Relaxed structures from a DFT study of a Ga vacancy near the interface of Al2O3 on As-terminated In0.5Ga0.5As(001)

They can include metastable forms and reference structures, such as a clean host or a free molecule. Learned potentials proposed many of the starting structures, and made any amorphous part.

A periodic cell (Al58As56Ga23H4In24O81, charge -2, net moment 1 μB), relaxed in r2SCAN:
246
Lattice="11.849 0 0 0 11.7451 0 -0.5169 -0.4714 31.2563" pbc="T T T"
As 4.064 4.77 0.144
As 1 0.724 0.263
H 5.273 5.667 0.345
As 8.19 7.696 0.281
As 8.431 1.844 0.367
As 10.695 4.802 0.411
As 0.692 6.496 0.483
As 3.571 9.397 0.629
As 9.722 9.62 0.649
In 5.984 2.763 1.308
In -0.007 2.731 1.6
In 5.892 8.726 1.556
Ga 2.777 11.514 1.626
Ga 8.769 11.658 1.813
Ga 2.674 5.771 1.878
Ga 9.066 5.886 1.893
In 11.8 8.593 1.908
As 4.292 1.364 2.933
As 7.431 4.31 3.015
As 10.246 1.344 3.244
As 4.278 7.205 3.179
As 7.372 10.161 3.231
As 1.503 4.144 3.282
As 1.51 10.138 3.314
As 10.221 7.264 3.522
In 5.761 -0.052 4.613
Ga 2.999 2.765 4.608
Ga 8.78 2.831 4.579
In 5.833 5.677 4.621
Ga 2.928 8.662 4.692
In -0.031 5.648 4.806
Ga 8.745 8.737 4.784
In 11.762 11.612 4.768
As 1.588 1.367 6.126
As 7.41 1.377 6.1
As 7.361 7.206 6.147
As 4.292 4.215 6.16
As 10.099 4.24 6.185
As 1.575 7.195 6.182
As 4.243 10.195 6.161
As 10.132 10.177 6.224
Ga 2.894 -0.068 7.635
Ga 8.759 -0.074 7.611
In -0.057 2.805 7.606
Ga 2.927 5.71 7.615
Ga 8.748 5.773 7.623
In -0.063 8.679 7.621
In 5.811 8.692 7.647
In 5.867 2.788 7.683
As 10.157 1.359 9.072
As 1.515 4.307 9.094
As 4.21 7.209 9.111
As 10.143 7.231 9.059
As 1.509 10.224 9.057
As 7.407 10.205 9.094
As 4.252 1.36 9.194
As 7.394 4.329 9.161
Ga 8.834 2.852 10.535
Ga 2.763 8.68 10.525
Ga 8.811 8.743 10.519
In -0.1 -0.101 10.556
Ga 2.838 2.861 10.614
In -0.061 5.847 10.551
In 5.777 5.805 10.678
In 5.815 11.575 10.673
As 1.495 1.377 12.045
As 7.457 1.41 12.014
As 10.261 4.248 12.007
As 1.584 7.182 12.015
As 7.467 7.29 11.998
As 4.25 9.986 12.063
As 10.183 10.189 12.051
As 4.219 4.262 12.262
Ga 8.798 5.698 13.339
Ga 2.877 -0.193 13.365
In -0.066 8.585 13.411
Ga 8.849 0.005 13.46
In 5.927 2.808 13.62
In -0.008 2.862 13.622
In 5.785 8.479 13.697
As 3.121 5.523 14.198
As 7.518 10.236 14.813
As 1.415 10.255 14.845
As 4.233 1.202 14.854
As 10.081 7.124 14.86
As 7.385 4.523 15.003
As 10.125 1.502 15.089
As 1.554 4.016 15.453
In 5.389 6.287 15.544
In 5.852 -0.202 16.322
Ga 8.741 8.696 16.29
Ga 8.732 3.09 16.488
In -0.178 5.84 16.517
In 11.492 11.469 16.468
Ga 2.929 2.195 16.669
Ga 2.543 9.845 17.01
As 6.448 7.904 17.477
H 8.594 0.458 17.683
As 7.432 1.431 17.732
As 0.706 8.13 17.674
As 1.815 0.344 17.881
As 10.48 9.473 17.938
As 4.579 3.283 18.03
As 4.828 9.747 17.972
As 10.024 4.585 18.253
H 0.843 7.793 19.148
Al 2.935 3.947 19.465
O 1.345 4.674 19.746
O 9.543 -0.238 19.774
O 6.861 5.881 19.823
Al -0.202 3.718 19.876
Al 6.87 7.804 19.896
O -0.019 1.924 19.953
Al 8.614 5.699 19.99
Al 1.555 1.006 20.201
Al 7.477 1.722 20.17
O 6.916 9.562 20.193
O 4.406 0.373 20.353
O 8.743 7.474 20.398
Al 10.379 1.032 20.518
Al 4.497 2.059 20.467
O 9.129 2.331 20.526
Al 8.268 10.647 20.522
Al 5.519 10.8 20.509
O 3.76 5.173 20.561
O 2.604 2.479 20.714
O 6.16 2.802 20.673
O 7.041 0.143 20.865
Al 5.437 5.712 20.855
Al 2.082 5.846 21.046
O 5.403 7.481 21.066
O 1.062 -0.143 21.378
O 2.578 7.528 21.409
O 11.114 3.83 21.598
O 8.72 4.949 21.619
O 0.336 6.378 21.596
Al 9.782 8.245 21.675
O 11.48 8.873 21.876
O 9.077 9.878 21.899
Al 9.29 3.304 22.03
Al 4.111 8.297 21.997
O 4.676 10.016 21.971
O 10.451 0.734 22.298
O 4.398 2.693 22.398
Al 6.136 3.295 22.421
O 6.208 5.11 22.387
Al 1.026 7.829 22.41
Al 0.569 10.369 22.441
O 1.945 4.742 22.481
Al 2.679 3.144 22.61
Al 0.151 4.971 22.623
O 7.765 2.526 22.66
Al 7.869 5.886 22.924
O 9.233 7.159 22.993
O 1.853 9.37 23.075
Al 9.665 10.862 23.247
Al 11.374 1.847 23.337
O 1.199 2.426 23.278
Al 4.741 10.98 23.529
O 10.054 2.987 23.684
O 4.065 7.699 23.705
O 5.836 0.737 23.754
O 11.334 10.723 23.865
O 8.413 0.048 24.043
O 3.479 0.521 24.08
Al 7.393 1.504 24.059
O 1.211 7.23 24.087
O 7.042 7.071 24.2
O 6.082 3.123 24.289
O 11.378 5.163 24.292
O 6.076 10.004 24.341
Al 4.586 1.948 24.414
O 8.259 4.847 24.393
O 8.983 9.448 24.53
O 3.198 3.294 24.578
Al 8.744 7.725 24.619
Al 2.541 8.531 24.565
Al 5.357 7.161 24.77
O 3.709 9.967 24.82
Al 9.909 4.286 24.894
O -0.053 1.419 25.011
Al 7.64 10.458 24.959
Al 6.643 4.565 25.124
Al 1.505 2.426 25.152
O 5.103 5.454 25.267
Al 0.808 5.979 25.318
Al -0.173 -0.258 25.42
Al 2.969 -0.285 25.637
Al 3.571 4.605 25.782
O 7.799 1.638 25.88
O 2.488 5.927 25.919
O 9.499 6.979 25.961
Al 5.249 9.846 25.958
O 1.312 10.765 25.95
O 0.95 3.775 26.149
O 2.409 1.329 26.236
O 4.893 2.006 26.268
O 5.279 8.085 26.284
O 2.185 8.456 26.318
O 9.809 3.445 26.438
O 10.269 0.055 26.482
Al 9.448 1.661 26.62
O 7.029 10.251 26.589
O 6.795 4.056 26.777
O 4.365 11.133 26.837
Al 6.486 2.3 26.893
O 0.265 6.695 26.852
Al 10.574 7.534 27.205
O 11.104 9.244 27.245
Al 1.097 9.573 27.348
O 3.394 3.87 27.437
Al 3.421 2.053 27.508
Al 2.101 6.994 27.456
Al 1.081 3.703 27.913
Al 5.175 7.63 28.022
Al 10.558 10.807 27.981
O 3.789 6.565 28.219
Al 9.649 3.715 28.301
Al 6.715 4.858 28.349
Al 7.611 10.042 28.26
O 9.302 1.951 28.372
O 6.557 6.594 28.406
O 8.325 8.493 28.403
O 0.39 11.132 28.381
O 1.756 2.14 28.558
O 6.811 2.074 28.598
O 11.32 4.121 28.629
Al 4.688 11.242 28.609
O 1.623 5.345 28.651
O 1.726 8.453 28.66
O 4.668 9.179 28.731
O 8.983 11.122 28.687
O 8.427 4.924 28.763
O 10.311 6.771 28.807
O 4.363 1.355 28.859
Al 3.554 4.949 28.969
O 6.475 11.211 29.003
O 5.32 4.163 29.147
Al 8.407 6.878 29.092
O 2.91 11.034 29.127
Al 1.495 0.469 29.332
Al 7.962 0.812 29.277
Al -0.129 5.736 29.348
Al 3.033 9.279 29.565
Al 5.456 2.444 29.768
H 9.587 9.409 30.473

A periodic cell (Al58As56Ga23H4In24O81, charge +2, net moment 1 μB), relaxed in r2SCAN:
246
Lattice="11.849 0 0 0 11.7451 0 -0.5169 -0.4714 31.2563" pbc="T T T"
As 0.928 0.714 0.238
As 4.15 4.709 0.235
As 7.958 2.047 0.255
As 8.128 7.734 0.269
As 10.661 4.838 0.427
H 5.26 5.732 0.421
As 0.685 6.499 0.516
As 3.474 9.335 0.648
As 9.613 9.693 0.651
In 11.819 2.749 1.565
In 5.81 8.725 1.551
Ga 2.661 11.457 1.607
In 5.739 2.935 1.692
Ga 8.534 -0.003 1.759
Ga 2.636 5.717 1.926
Ga 9.019 5.942 1.878
In 11.71 8.613 1.89
As 4.12 1.298 3.019
As 10.098 1.387 3.123
As 7.405 4.412 3.125
As 4.204 7.199 3.199
As 7.265 10.167 3.227
As 1.427 4.108 3.314
As 1.412 10.131 3.32
As 10.153 7.293 3.528
Ga 8.708 2.835 4.583
In 5.671 11.667 4.643
Ga 2.868 2.717 4.673
In 5.739 5.72 4.696
Ga 2.829 8.644 4.683
In 11.605 11.624 4.669
In 11.73 5.645 4.779
Ga 8.671 8.757 4.773
As 1.444 1.29 6.141
As 7.339 1.364 6.092
As 4.191 4.197 6.168
As 10.034 4.237 6.18
As 1.477 7.181 6.173
As 7.315 7.226 6.178
As 4.148 10.159 6.164
As 10.057 10.188 6.215
Ga 8.687 -0.077 7.599
In 5.79 2.779 7.647
In 11.696 2.779 7.585
Ga 2.819 5.692 7.586
Ga 8.696 5.762 7.621
In 5.745 8.702 7.639
In 11.7 8.67 7.598
Ga 2.782 11.592 7.635
As 4.156 1.33 9.128
As 10.082 1.339 9.066
As 1.427 4.274 9.065
As 7.329 4.307 9.124
As 4.151 7.17 9.064
As 10.098 7.22 9.099
As 1.432 10.124 9.12
As 7.349 10.188 9.095
In 11.668 -0.128 10.536
Ga 2.75 2.815 10.536
Ga 8.741 2.826 10.493
Ga 2.771 8.573 10.523
Ga 8.755 8.743 10.523
In 5.753 -0.134 10.594
In -0.167 5.713 10.556
In 5.692 5.752 10.596
As 1.395 1.384 11.998
As 7.387 1.402 11.986
As 10.085 4.231 12.015
As 7.38 7.209 11.978
As 4.123 10.041 12.007
As 4.144 4.218 12.131
As 1.467 7.115 12.071
As 10.121 10.171 12.059
Ga 2.761 -0.146 13.341
In 6.077 8.979 13.329
Ga 8.834 0.063 13.446
Ga 8.697 5.692 13.414
In -0.127 2.868 13.541
In -0.164 8.598 13.491
In 5.88 2.824 13.573
As 3.012 5.699 13.806
As 4.203 1.2 14.761
As 1.348 10.271 14.81
As 9.993 7.128 14.882
As 7.519 10.394 14.943
As 7.289 4.499 15.044
As 10.08 1.525 15.092
As 1.446 4.23 15.172
In 5.174 5.773 16.181
Ga 8.703 8.705 16.294
In 5.726 -0.109 16.422
Ga 2.858 2.418 16.371
In 11.462 -0.235 16.46
Ga 8.682 3.072 16.514
In -0.223 5.91 16.54
Ga 2.517 9.913 16.948
As 6.397 7.914 17.394
As 4.532 3.615 17.631
As 1.852 0.499 17.708
As 0.674 8.202 17.662
H 8.463 0.462 17.76
As 7.345 1.489 17.815
As 10.436 9.523 17.928
As 4.761 9.726 17.961
As 10.056 4.561 18.24
H 0.812 7.855 19.133
Al 3.029 3.95 19.396
O 9.601 -0.2 19.743
O 1.425 4.66 19.737
O 6.894 5.88 19.769
Al 6.912 7.809 19.847
O 0.028 1.956 19.925
Al -0.137 3.743 19.88
Al 8.649 5.702 19.969
Al 1.588 1.016 20.06
O 6.975 9.579 20.105
O 4.478 0.298 20.324
Al 7.458 1.754 20.286
O 2.781 2.417 20.383
O 8.779 7.476 20.355
Al 10.418 1.075 20.501
O 9.147 2.36 20.512
O 3.834 5.14 20.525
Al 8.342 10.656 20.481
Al 5.616 10.768 20.564
O 6.018 2.758 20.712
Al 4.441 1.895 20.821
Al 5.487 5.727 20.832
O 7.106 0.129 20.912
Al 2.148 5.825 21.028
O 5.46 7.496 21.032
O 1.154 -0.141 21.262
O 2.649 7.503 21.388
O 11.166 3.849 21.602
O 8.742 4.958 21.597
O 0.395 6.378 21.575
Al 9.844 8.235 21.637
O -0.3 8.88 21.814
O 9.136 9.865 21.849
Al 9.336 3.327 22.022
Al 4.164 8.289 21.999
O 4.765 9.998 21.999
O 10.524 0.768 22.273
O 6.231 5.119 22.368
Al 1.091 7.844 22.369
Al 0.656 10.389 22.36
O 4.319 2.669 22.494
Al 6.128 3.324 22.455
O 1.995 4.778 22.509
O 7.761 2.53 22.582
Al 0.185 5.002 22.635
Al 7.909 5.896 22.917
Al 2.72 3.288 22.973
O 9.287 7.154 22.963
O 1.939 9.384 23.018
Al 9.731 10.829 23.207
Al 11.405 1.863 23.36
O 1.243 2.445 23.381
Al 4.799 10.957 23.562
O 5.881 0.752 23.697
O 10.074 3.006 23.684
O 4.115 7.691 23.703
O 11.408 10.715 23.796
O 8.471 0.019 23.984
Al 7.469 1.473 23.989
O 3.54 0.495 24.133
O 1.239 7.282 24.069
O 7.094 7.071 24.196
O 6.098 3.139 24.291
O -0.401 5.16 24.323
O 8.292 4.843 24.378
O 6.144 10.022 24.371
Al 4.645 1.902 24.476
O 9.064 9.436 24.504
Al 8.818 7.712 24.604
Al 2.589 8.55 24.553
O 3.254 3.299 24.705
Al 5.407 7.173 24.78
O 3.775 9.942 24.838
Al 9.946 4.308 24.916
O -0.07 1.369 25.033
Al 7.729 10.448 24.962
Al 6.677 4.59 25.127
Al 1.478 2.339 25.292
O 5.132 5.471 25.284
Al 0.812 6.096 25.322
Al -0.151 -0.334 25.394
Al 3.023 -0.335 25.679
O 7.898 1.647 25.789
Al 3.629 4.622 25.877
O 2.462 5.867 25.947
O 9.584 6.94 25.931
O 1.35 10.709 25.921
Al 5.334 9.831 25.989
O 2.464 1.262 26.309
O 4.959 1.927 26.28
O 0.955 3.637 26.297
O 5.343 8.073 26.314
O 2.238 8.405 26.312
O 9.851 3.443 26.45
O 10.296 -0.011 26.476
Al 9.537 1.64 26.586
O 7.128 10.236 26.595
Al 6.572 2.283 26.789
O 6.814 4.05 26.769
O 0.293 6.692 26.909
O 4.416 11.074 26.885
Al 10.574 7.524 27.247
O 11.147 9.22 27.258
Al 1.14 9.521 27.337
O 3.53 3.825 27.487
Al 2.142 6.951 27.486
Al 3.505 2.003 27.566
Al 1.096 3.624 28.028
Al 5.213 7.588 28.048
Al 10.63 10.79 27.993
O 3.842 6.488 28.239
Al 9.694 3.673 28.305
O 8.426 8.422 28.349
Al 7.705 9.98 28.26
O 9.39 1.893 28.36
Al 6.759 4.811 28.366
O 6.595 6.549 28.434
O 0.472 11.1 28.371
O 6.915 1.984 28.45
O 1.864 2.099 28.646
O 11.345 4.071 28.722
O 1.681 5.268 28.722
O 1.778 8.414 28.66
O 9.061 11.073 28.739
Al 4.759 11.177 28.655
O 8.468 4.877 28.773
O 10.342 6.725 28.84
O 4.706 9.121 28.79
O 4.468 1.299 28.916
Al 3.625 4.866 29.006
O 6.557 11.13 29.017
Al 8.445 6.826 29.101
Al 8.015 0.763 29.219
O 5.435 4.061 29.245
O 2.98 11.005 29.193
Al 1.556 0.421 29.359
Al -0.091 5.706 29.371
Al 3.061 9.242 29.589
Al 5.682 2.316 29.719
H 9.518 9.427 30.479

A periodic cell (Al58As56Ga23H4In24O81, charge +2, net moment 1 μB), relaxed in r2SCAN:
246
Lattice="11.849 0 0 0 11.7451 0 -0.5169 -0.4714 31.2563" pbc="T T T"
As 0.919 0.704 0.239
As 7.957 2.039 0.246
As 4.13 4.672 0.211
As 8.15 7.69 0.27
As 10.638 4.805 0.408
H 5.222 5.71 0.421
As 0.655 6.474 0.482
As 9.598 9.676 0.641
As 3.984 9.892 0.657
In 11.79 2.737 1.575
In 5.744 2.932 1.678
In 5.968 8.589 1.705
Ga 2.611 11.629 1.75
Ga 8.534 -0.017 1.754
Ga 2.583 5.647 1.88
Ga 9.029 5.907 1.891
In 11.671 8.573 1.884
As 4.145 1.35 3.092
As 10.085 1.368 3.122
As 7.397 4.401 3.116
As 4.125 7.187 3.133
As 1.404 4.084 3.322
As 1.414 10.087 3.28
As 7.317 10.174 3.287
As 10.148 7.267 3.542
Ga 8.692 2.814 4.596
Ga 2.854 2.739 4.728
In 5.729 5.728 4.669
Ga 2.819 8.639 4.7
In 5.667 11.639 4.687
In 11.605 11.599 4.662
In 11.724 5.624 4.803
Ga 8.697 8.741 4.826
As 1.44 1.256 6.139
As 7.334 1.348 6.101
As 4.192 4.219 6.172
As 10.021 4.207 6.175
As 1.473 7.167 6.173
As 7.295 7.215 6.173
As 4.138 10.125 6.173
As 10.086 10.171 6.238
Ga 8.679 -0.106 7.618
In 11.671 2.734 7.59
Ga 2.818 5.696 7.613
Ga 8.675 5.729 7.621
In 11.697 8.631 7.643
In 5.758 2.742 7.664
In 5.733 8.675 7.676
Ga 2.766 11.551 7.661
As 1.417 4.237 9.034
As 4.156 1.253 9.138
As 10.069 1.301 9.078
As 7.309 4.273 9.103
As 4.144 7.151 9.095
As 10.061 7.184 9.099
As 7.342 10.166 9.104
As 1.431 10.075 9.151
Ga 2.732 2.755 10.502
Ga 8.7 2.786 10.489
In 11.636 5.638 10.525
In 5.736 5.75 10.612
Ga 2.815 8.582 10.597
Ga 8.7 8.691 10.566
In 11.652 11.569 10.557
In 5.725 11.51 10.672
As 1.389 1.339 11.987
As 7.338 1.385 11.984
As 4.095 4.2 12.043
As 10.046 4.188 11.991
As 7.308 7.258 12.036
As 1.398 7.064 12.053
As 4.196 9.917 12.128
As 10.098 10.124 12.062
Ga 2.778 11.537 13.309
Ga 8.721 -0.037 13.447
Ga 8.663 5.699 13.354
In -0.219 2.769 13.508
In 5.83 2.842 13.566
As 2.858 5.697 13.616
In -0.199 8.573 13.552
In 5.66 8.376 13.838
As 4.179 1.197 14.74
As 7.387 10.237 14.838
As 1.364 10.25 14.815
As 9.927 7.123 14.901
As 7.271 4.528 15.006
As 9.997 1.453 15.069
As 1.329 4.217 15.05
In 5.297 6.202 15.915
In 5.767 -0.119 16.343
Ga 2.878 2.54 16.287
Ga 8.7 8.783 16.318
In 11.483 -0.221 16.446
Ga 8.667 3.101 16.474
In -0.236 5.924 16.5
Ga 2.556 9.946 16.97
As 4.466 3.979 17.414
As 6.491 7.996 17.526
As 0.71 8.199 17.642
As 1.882 0.568 17.654
H 8.418 0.515 17.757
As 7.302 1.545 17.766
As 10.485 9.541 17.926
As 4.825 9.799 17.999
As 10.066 4.577 18.231
H 0.828 7.82 19.108
Al 3.045 4.029 19.308
O 9.588 -0.18 19.732
O 1.43 4.693 19.739
O 6.918 5.897 19.804
O 0.038 1.972 19.913
Al -0.122 3.762 19.866
Al 6.942 7.831 19.919
Al 1.616 1.041 20.014
Al 8.673 5.721 19.968
Al 7.444 1.782 20.214
O 6.98 9.589 20.205
O 2.822 2.47 20.276
O 4.442 0.319 20.376
O 8.806 7.491 20.38
Al 10.416 1.098 20.471
O 9.134 2.375 20.499
O 3.843 5.155 20.522
Al 8.332 10.69 20.496
Al 5.591 10.781 20.541
O 6.016 2.789 20.697
Al 4.436 1.93 20.81
Al 5.496 5.736 20.835
O 7.088 0.172 20.87
Al 2.155 5.838 21.026
O 5.471 7.498 21.075
O 1.189 -0.104 21.247
O 2.652 7.514 21.405
O 11.181 3.845 21.6
O 8.767 4.975 21.603
O 0.392 6.4 21.59
Al 9.867 8.263 21.642
O -0.278 8.908 21.814
O 9.161 9.897 21.85
Al 9.336 3.335 22.009
Al 4.167 8.299 22.009
O 4.751 10.008 22
O 10.53 0.787 22.253
Al 0.689 10.416 22.337
Al 6.136 3.337 22.445
O 6.242 5.129 22.382
Al 1.098 7.861 22.38
O 4.313 2.686 22.489
O 1.996 4.804 22.52
O 7.767 2.558 22.595
Al 0.182 5.015 22.627
Al 7.925 5.912 22.91
Al 2.729 3.32 22.974
O 9.304 7.175 22.971
O 1.949 9.402 23.031
Al 9.762 10.881 23.179
Al 11.421 1.886 23.333
O 1.262 2.457 23.375
Al 4.8 10.97 23.546
O 5.886 0.763 23.694
O 10.082 3.014 23.675
O 4.112 7.705 23.721
O 11.434 10.748 23.779
O 8.483 0.033 23.971
Al 7.476 1.482 23.975
O 3.544 0.505 24.136
O 1.237 7.31 24.094
O 7.105 7.085 24.2
O 6.089 3.152 24.29
O -0.395 5.169 24.323
O 8.3 4.859 24.379
O 6.148 10.034 24.361
Al 4.65 1.913 24.463
O 9.084 9.452 24.515
Al 8.829 7.731 24.602
Al 2.592 8.566 24.566
O 3.259 3.313 24.708
Al 5.418 7.19 24.776
O 3.78 9.955 24.848
Al 9.949 4.313 24.901
Al 7.74 10.457 24.941
O -0.068 1.392 25.021
Al 6.68 4.605 25.109
Al 1.486 2.354 25.279
O 5.139 5.491 25.29
Al 0.816 6.098 25.323
Al -0.135 -0.313 25.377
Al 3.027 -0.324 25.677
O 7.907 1.656 25.777
Al 3.639 4.636 25.87
O 9.586 6.956 25.936
O 1.351 10.719 25.934
O 2.47 5.881 25.953
Al 5.342 9.85 25.977
O 2.461 1.273 26.308
O 4.96 1.928 26.276
O 0.965 3.652 26.291
O 5.354 8.091 26.314
O 2.248 8.421 26.347
O 9.86 3.451 26.439
O 10.315 0 26.468
Al 9.549 1.649 26.564
O 7.135 10.261 26.582
Al 6.578 2.29 26.767
O 6.816 4.056 26.753
O 0.301 6.69 26.925
O 4.418 11.08 26.892
Al 10.584 7.532 27.237
O 11.156 9.223 27.274
Al 1.143 9.534 27.351
O 3.539 3.832 27.48
Al 2.151 6.95 27.489
Al 3.514 2.011 27.55
Al 1.101 3.628 28.019
Al 5.225 7.589 28.035
Al 10.632 10.801 27.982
Al 7.703 9.997 28.245
O 9.394 1.899 28.344
Al 9.698 3.679 28.284
O 3.849 6.496 28.25
O 6.915 1.992 28.434
Al 6.764 4.806 28.35
O 6.6 6.544 28.42
O 8.4 8.435 28.361
O 0.47 11.106 28.387
O 1.866 2.107 28.646
O 11.349 4.08 28.708
O 1.691 5.273 28.714
O 1.775 8.409 28.703
O 9.064 11.082 28.73
Al 4.765 11.195 28.651
O 8.472 4.879 28.758
O 10.333 6.736 28.828
O 4.707 9.11 28.801
O 4.464 1.306 28.915
Al 3.634 4.864 28.996
O 6.556 11.14 29.011
Al 8.438 6.824 29.068
Al 8.025 0.778 29.199
O 5.441 4.067 29.243
O 2.977 11.004 29.19
Al -0.086 5.722 29.327
Al 1.557 0.434 29.357
Al 3.072 9.244 29.565
Al 5.687 2.321 29.706
H 9.492 9.4 30.464

A periodic cell (Al58As56Ga23H4In24O81, charge +1), relaxed in r2SCAN:
246
Lattice="11.849 0 0 0 11.7451 0 -0.5169 -0.4714 31.2563" pbc="T T T"
As 0.927 0.749 0.232
As 7.944 2.068 0.238
As 4.146 4.736 0.227
As 8.12 7.76 0.262
As 10.672 4.884 0.418
H 5.257 5.762 0.395
As 0.694 6.549 0.504
As 3.471 9.373 0.643
As 9.605 9.722 0.644
In 11.822 2.79 1.562
In 5.8 8.752 1.559
Ga 2.66 11.496 1.606
In 5.737 2.971 1.693
Ga 8.53 0.031 1.755
Ga 2.635 5.76 1.918
Ga 9.019 5.978 1.873
In 11.704 8.653 1.894
As 4.117 1.338 3.018
As 10.094 1.429 3.113
As 7.405 4.45 3.121
As 4.194 7.236 3.2
As 7.257 10.209 3.219
As 1.423 4.16 3.308
As 1.408 10.173 3.32
As 10.149 7.328 3.526
Ga 8.71 2.875 4.589
In 11.602 -0.071 4.671
In 5.669 -0.037 4.651
Ga 2.867 2.772 4.669
In 5.731 5.757 4.692
Ga 2.822 8.688 4.696
In 11.728 5.689 4.795
Ga 8.662 8.797 4.77
As 1.435 1.365 6.124
As 7.333 1.413 6.097
As 4.192 4.238 6.171
As 10.026 4.28 6.191
As 1.475 7.224 6.188
As 7.292 7.274 6.164
As 4.141 10.211 6.172
As 10.044 10.238 6.203
Ga 2.776 -0.062 7.622
Ga 8.681 -0.033 7.606
In 11.704 2.84 7.613
Ga 2.822 5.728 7.609
Ga 8.66 5.809 7.619
In 11.685 8.726 7.599
In 5.795 2.834 7.669
In 5.729 8.736 7.652
As 4.146 1.409 9.148
As 10.073 1.394 9.069
As 1.422 4.335 9.102
As 4.131 7.222 9.082
As 10.056 7.269 9.062
As 1.413 10.233 9.068
As 7.332 10.236 9.094
As 7.312 4.366 9.162
In 11.661 -0.068 10.545
Ga 8.755 2.883 10.52
Ga 2.656 8.633 10.476
Ga 8.745 8.784 10.518
In 5.737 -0.081 10.598
Ga 2.757 2.896 10.606
In -0.168 5.859 10.551
In 5.645 5.797 10.656
As 1.411 1.413 12.024
As 7.407 1.42 11.991
As 10.137 4.284 12.016
As 1.512 7.158 12.013
As 7.395 7.228 11.988
As 4.096 10.073 11.966
As 10.121 10.207 12.054
As 4.168 4.262 12.269
In 6.074 9.031 13.27
Ga 2.775 -0.135 13.365
Ga 8.717 5.695 13.434
In -0.122 8.594 13.387
Ga 8.85 0.078 13.45
In 5.914 2.815 13.602
In -0.064 2.933 13.575
As 3.147 5.653 14.142
As 4.215 1.198 14.798
As 1.359 10.248 14.81
As 10.051 7.134 14.855
As 7.537 10.37 14.931
As 10.131 1.529 15.081
As 7.329 4.48 15.082
As 1.53 4.159 15.331
In 5.116 5.577 16.209
Ga 8.699 8.649 16.275
In 5.732 -0.17 16.411
In 11.471 11.479 16.448
Ga 2.883 2.317 16.497
Ga 8.719 3.037 16.499
In -0.207 5.885 16.542
Ga 2.51 9.868 16.957
As 6.364 7.82 17.367
H 8.51 0.398 17.719
As 0.659 8.179 17.674
As 1.839 0.421 17.772
As 7.389 1.42 17.774
As 4.596 3.433 17.786
As 10.418 9.5 17.917
As 4.761 9.665 17.953
As 10.057 4.539 18.239
H 0.799 7.845 19.147
Al 3.02 3.91 19.43
O 1.422 4.637 19.737
O 9.592 -0.226 19.752
O 6.894 5.85 19.773
Al 6.903 7.779 19.817
O 0.023 1.929 19.939
Al -0.143 3.719 19.874
Al 8.649 5.675 19.964
Al 1.585 0.992 20.108
O 6.969 9.547 20.091
Al 7.473 1.706 20.224
O 4.475 0.295 20.302
O 8.778 7.45 20.349
Al 10.413 1.046 20.506
O 9.143 2.329 20.517
O 2.744 2.411 20.503
O 3.827 5.123 20.54
Al 8.331 10.623 20.476
Al 5.599 10.745 20.525
O 6.074 2.731 20.709
Al 4.472 1.905 20.763
Al 5.487 5.702 20.833
O 7.096 0.1 20.892
Al 2.142 5.809 21.028
O 5.456 7.471 21.026
O 1.139 -0.159 21.306
O 2.641 7.489 21.386
O 11.162 3.826 21.596
O 8.746 4.933 21.593
O 0.392 6.356 21.577
Al 9.834 8.212 21.632
O -0.311 8.855 21.826
O 9.124 9.84 21.852
Al 9.335 3.301 22.022
Al 4.163 8.27 21.985
O 4.754 9.984 21.978
O 10.511 0.734 22.279
Al 6.155 3.293 22.45
O 6.238 5.094 22.369
Al 1.085 7.819 22.372
Al 0.64 10.36 22.381
O 4.362 2.644 22.476
O 1.994 4.748 22.5
O 7.784 2.517 22.621
Al 0.187 4.972 22.629
Al 2.724 3.228 22.881
Al 7.911 5.871 22.906
O 9.279 7.133 22.96
O 1.927 9.36 23.027
Al 9.723 10.808 23.206
Al 11.408 1.834 23.349
O 1.242 2.415 23.346
Al 4.798 10.941 23.544
O 5.888 0.726 23.712
O 10.089 2.983 23.681
O 4.113 7.679 23.694
O 11.395 10.69 23.813
O 8.468 -0.007 23.994
Al 7.473 1.45 24.001
O 3.539 0.482 24.111
O 1.242 7.253 24.068
O 7.089 7.04 24.2
O 6.098 3.125 24.294
O 11.444 5.143 24.313
O 8.299 4.826 24.372
O 6.135 9.987 24.355
Al 4.644 1.894 24.452
Al 2.587 8.529 24.548
O 9.053 9.408 24.505
Al 8.81 7.685 24.602
O 3.241 3.278 24.657
Al 5.4 7.156 24.773
O 3.768 9.931 24.828
Al 9.949 4.284 24.905
O -0.054 1.359 25.023
Al 7.716 10.419 24.952
Al 6.676 4.585 25.11
Al 1.495 2.341 25.252
O 5.124 5.454 25.268
Al 0.817 6.058 25.317
Al -0.149 -0.337 25.397
Al 3.02 -0.34 25.662
O 7.896 1.636 25.794
Al 3.62 4.597 25.84
O 2.472 5.861 25.94
O 9.579 6.924 25.932
O 1.35 10.705 25.925
Al 5.32 9.817 25.975
O 2.462 1.26 26.286
O 4.949 1.926 26.265
O 0.963 3.645 26.262
O 5.332 8.059 26.305
O 2.235 8.398 26.308
O 9.852 3.43 26.445
O 10.299 -0.011 26.477
Al 9.53 1.631 26.591
O 7.111 10.224 26.586
Al 6.562 2.285 26.772
O 6.815 4.051 26.756
O 0.296 6.676 26.897
O 4.412 11.07 26.869
Al 10.582 7.509 27.233
O 11.144 9.21 27.25
Al 1.138 9.516 27.333
Al 3.498 1.998 27.545
O 3.52 3.819 27.465
Al 2.141 6.945 27.475
Al 1.093 3.624 27.999
Al 5.206 7.583 28.042
Al 10.62 10.778 27.988
O 3.835 6.487 28.238
Al 9.687 3.672 28.297
O 8.412 8.424 28.348
Al 7.69 9.979 28.252
O 9.381 1.893 28.362
O 6.904 1.98 28.433
Al 6.753 4.809 28.354
O 6.588 6.546 28.428
O 0.459 11.09 28.372
O 1.852 2.096 28.619
Al 4.749 11.177 28.639
O 11.343 4.066 28.701
O 1.677 5.257 28.71
O 1.774 8.408 28.654
O 9.048 11.073 28.724
O 8.461 4.874 28.766
O 10.338 6.72 28.828
O 4.699 9.12 28.778
O 4.457 1.298 28.902
Al 3.616 4.86 28.989
O 6.545 11.131 29.008
Al 8.44 6.828 29.096
Al 8.004 0.765 29.211
O 5.424 4.057 29.225
O 2.968 11.004 29.169
Al 1.546 0.423 29.346
Al -0.1 5.697 29.371
Al 3.054 9.244 29.581
Al 5.673 2.314 29.704
H 9.515 9.451 30.473
